Simulation summary

Q: What does r2SCAN shifted to the HSE06 gap + SOC give for K4Cd2PbSn [Amm2]?
A: The refractive index extrapolated to infinite wavelength is 3.62, the ε∞ is 13.1, the real part of the complex refractive index at 589 nm is 3.69, the optical birefringence (λ → ∞) is 0.853, the birefringence value (Δn) at λ = 589 nm is 1.923 and the direct absorption onset at α = 1 μm⁻¹ is 0.55 eV.

Task: estimate the r2SCAN+rVV10 shifted to the HSE06 gap result for CsFe2Se3 [Cmcm].
Answer: refractive index extrapolated to infinite wavelength 2.53, ε∞ 6.40, real part of the complex refractive index at 589 nm 3.03, optical birefringence (λ → ∞) 0.370, birefringence value (Δn) at λ = 589 nm 0.631 and direct absorption onset at α = 1 μm⁻¹ 2.27 eV

Q: What does r2SCAN+U shifted to the HSE06 gap give for LiV2(PO4)3 [P21/c]?
A: The refractive index extrapolated to infinite wavelength is 1.92, the ε∞ is 3.68, the real part of the complex refractive index at 589 nm is 2.01, the optical birefringence (λ → ∞) is 0.085, the birefringence value (Δn) at λ = 589 nm is 0.099 and the direct absorption onset at α = 1 μm⁻¹ is 2.74 eV.

Q: What does r2SCAN+rVV10 shifted to the HSE06 gap give for C5H5NICl [P-1]?
A: The refractive index extrapolated to infinite wavelength is 1.86, the ε∞ is 3.47, the real part of the complex refractive index at 589 nm is 1.94, the optical birefringence (λ → ∞) is 0.389, the birefringence value (Δn) at λ = 589 nm is 0.439 and the Abbe number Vd is 13.